At the MACE-MPA-0 (machine-learned potential) level, Mg3AuGa3Ge2 in P-62m shows a volume of 19 Å³/atom. According to SCAN, ZrGe in Cmcm has a volume of 19 Å³/atom.